{"formula": "alpha-GaN", "case": "pair made of a substitutional B impurity at the Ga site and a substitutional Fe impurity at the Ga site, charge +1, spin 3, about C1 symmetry, nucleus: Fe with 4 N at 1.94 to 2.06 Å, part of the defect and with the most spin", "xc": "PBEsol on HSE06 geometries", "remark": "transition-metal guests' couplings missed their lab check; a state with opposed spins is lower; not HSE06's ground state; the orbital term is left out, and may be large", "⁵⁷Fe isotropic HFC constant [MHz]": -9.28, "iron-57 axial hyperfine constant (A∥ − A_iso)/2 [MHz]": -0.17}